First-principles data

Crystal, Symmetry, Method, Result
SnSeTe, C2, PBEsol, average distance d_avg from Sn to the 4 nearest atoms 2.720 Å
SnGeSi2O8, P1, r2SCAN, average distance d_avg from Sn to the 4 nearest atoms 1.930 Å
Ba2Sr2HfSnS8, Pm, HSE06, average distance d_avg from Sn to the 4 nearest atoms 2.374 Å; average distance d_avg from Hf to the 4 nearest atoms 2.361 Å
SnGe7Te4, Cm, rVV10, average distance d_avg from Sn to the 4 nearest atoms 2.681 Å; average distance d_avg from Ge to the 4 nearest atoms 2.611 Å
SnPbSb2O4Cl2, Amm2, PBEsol, average distance d_avg from Sn to the 4 nearest atoms 2.368 Å
Ni6Au2SnPb11, Pm, r2SCAN, average distance d_avg from Sn to the 4 nearest atoms 2.704 Å; average distance d_avg from Pb to the 4 nearest atoms 2.814 Å
Cu4Zn2Sn2SeS3Te4, Cm, r2SCAN, average distance d_avg from Sn to the 4 nearest atoms 2.645 Å
Zn4SnGe3N8, P1, r2SCAN, average distance d_avg from Sn to the 4 nearest atoms 2.047 Å
Li2SnS3, Cc, HSE06, average distance d_avg from Sn to the 4 nearest atoms 2.407 Å
SnSi6Ge5, P1, PBEsol, average distance d_avg from Sn to the 4 nearest atoms 2.616 Å
ordered Sn0.2Ge0.4Si0.4, P1, r2SCAN, average distance d_avg from Sn to the 4 nearest atoms 2.585 Å
Cd3SnPb2As3Sb3, Cm, r2SCAN, average distance d_avg from Sn to the 4 nearest atoms 2.790 Å; average distance d_avg from Pb to the 4 nearest atoms 2.881 Å
Sn2GeSi3C2, Pmm2, r2SCAN, average distance d_avg from Sn to the 4 nearest atoms 2.460 Å
SnGe3Se4S4, P1, r2SCAN+D3(BJ), average distance d_avg from Sn to the 4 nearest atoms 2.509 Å